First-principles data

Cl4 Cr2 Ni1 S2 (P-1, no. 2) by r²SCAN+rVV10 -> formation enthalpy -1.19 eV atom⁻¹
TaZnAl (P4122) by DFT-r2SCAN -> formation enthalpy -0.33 eV atom⁻¹
Au1 Rb1 Se1 (Pmma, no. 51) by r²SCAN+rVV10 -> formation enthalpy -0.81 eV atom⁻¹
Lu1 S2 Tl1 (R3m, no. 160) by r²SCAN+rVV10 -> formation enthalpy -1.68 eV atom⁻¹